We ran DFT-HSE06 on NH4Cl3 (R3m) and found that its calculated band gap is 3.75 eV.
We ran r²SCAN+rVV10 on monoclinic thallium tetrachloroaurate (TlAuCl₄) (No. 12) and found that its density is 5.46 g/cm³, its energy above competing phases is 27 meV/atom and its cohesive energy is 2.67 eV/atom.
When trigonal RbInSi₂S₆ (No. 145) is calculated with r²SCAN+rVV10, the magnetic moment is 0.00 μB/atom.
When cubic LiLa₃O (No. 221) (spin-unpolarized) is calculated with DFT-r2SCAN, the density is 5.48 g/cm³, the cohesive energy is 4.39 eV/atom and the states at Fermi level is 0.978 per eV per atom.